Computed values

p(2×2)-O/Ir(111) (0.25 ML, fcc hollow), Br atom (in Br2Si; bonded to Si) of reacted SiBr4 (split into Br2Si (on Ir and O) and 2 × Br (on Ir)), coverage 0.98 per nm²; RPBE ΔSCF on r2SCAN+rVV10 geometries (remark: its lab check passed, but had no case like this; other products may be lower); core-level Br 3d5/2 binding energy (from the Fermi level, calibrated to one measured line) 68.95 eV